crystal; symmetry; theory; result
BaAg2Se2; P-3m1; r2SCAN+rVV10; "lowest optical phonon frequency 42 cm-1; highest Γ-point phonon frequency including LO–TO splitting 173 cm-1; total hyperbolic bandwidth 13 cm-1"
LuMg2TaO6; R3; hybrid DFT (HSE06); calculated bandgap 6.26 eV
BaBr2O4; C2/m; hybrid DFT (HSE06); calculated Eg (direct) 3.61 eV
RbNbPdAs2; I-4m2; DFT (r2SCAN); "mass density 5.74 g/cm³; decomposition energy (negative if stable) -20 meV per atom; cohesive energy per atom 4.08 eV/atom; total density of states (TDOS) at EF 0.31 per eV per atom"
BaTa2S4; P2_12_12_1; hybrid DFT (HSE06); "calculated Eg (direct) 1.17 eV; calculated band-gap energy (incl. SOC) 0.96 eV"
HfGeTe4; Cmc21; r2SCAN, of the electrons alone, at long wavelengths; "n_max − n_min 0.814; refraction index 3.647"
NH3OF4; P1; the Bethe-Salpeter equation for an X-ray absorption spectrum (on r2SCAN's bands); O K-edge XANES first-peak cross section (BSE) 9.278 Mb
Na3N; Pm-3m; hybrid DFT (HSE06); calculated bandgap 0.00 eV